First-principles data

When trigonal NiBiTe (112̄0) (P3m1) (film thickness 16.0 Å) is calculated with HSE06, the calculated band gap is 0.00 eV.
When tetragonal SrMnSb₂ (101) (P4/nmm) (film thickness 8.1 Å) is calculated with LDA (remark: not the ground state), the net magnetic moment μ is 0.57 μB per atom.
When a neutral S vacancy defect (Vac(S)) in tetragonal ScPd₅S (P4/mmm) (28 atoms per supercell) is calculated with PBEsol, the density of states within about 0.4 eV of the Fermi energy is 0.357 states/eV per atom.
When an Al-on-Mg substitution (Al(Mg)) in tetragonal Mg₂In₉Sn (P4/mmm) (1/4 substitution) is calculated with PET-OMAD-S (machine-learned potential), the ΔE_sub is 0.69 eV.
We ran PET-OMat-S (machine-learned potential) on Cu substituting for Cd (site 3 of 3) in MgCd5S6 (R3) (1 in 20) and found that its ΔE_sub is 1.26 eV.
When orthorhombic CuGeNO (Pmc2₁) is calculated with SOGGA, the average electronic part of the relative permittivity is 5.457 and the long-wavelength refractive index n∞ averaged over polarisation directions is 2.336.
When rhombohedral CdInAsS (112̄0) (R3m) (film thickness 6.3 Å) is calculated with HSE06, the electron affinity is 3.89 eV.
We ran r²SCAN+SOC on tetragonal Ba₂Se₃ (110) (I4₁md) (film thickness 12.8 Å) and found that its electron affinity is 3.40 eV.